First-principles data

| compound | space group | case | method | remark | calculated VBM–CBM gap [eV] |
|---|---|---|---|---|---|
| hexagonal ScPt2Zn (11-20) surface | P6_3/mmc, #194 | d_slab = 10.6 Å | HSE06 hybrid DFT | - | 0.00 |
| monoclinic FeNiSe4 | P2_1/c, #14 | - | HSE06 hybrid DFT | - | 0.00 |
| AgInSe2O8 | C2/m | - | DFT (PBEsol) | doubtful: two programs disagree under PBEsol | 0.63 |
| tetragonal NbPd8 | I4/mmm, #139 | - | PBEsol+DMFT | - | 0.00 |